First-principles data

Calculations on the (010) surface plane of Mo2W4C3 (space group Cm, no. 8) (thickness t = 4.5 Å) with DFT-HSE06 yield a work function φ of 4.3 eV.